DFT results

## Ra2MgMoO6 in Fm-3m
DFT (r2SCAN) results
cell volume per atom: 14 Å^3/atom